subsurface boron occupying an interstitial position in Nb(110), 1.6 B atoms/nm², most stable site 2.15 to 4.3 Å deep by rev-vdW-DF2 → vibrational frequency of B in the fixed host (lowest of three modes) 525 cm⁻¹, vibrational frequency of B in the fixed host (middle of three modes) 531 cm⁻¹, vibrational frequency of B in the fixed host (highest of three modes) 747 cm⁻¹
transition state for B penetration into the Al-terminated Al3Ti(110) surface, 1.4 B atoms/nm², between its most stable site on the surface and that up to 2.15 Å deep by rev-vdW-DF2 (remark: the highest saddle may be that of a move along the surface) → vibrational frequency of B in the fixed host (lower of two modes across the path) 358 cm⁻¹, vibrational frequency of B in the fixed host (higher of two modes across the path) 569 cm⁻¹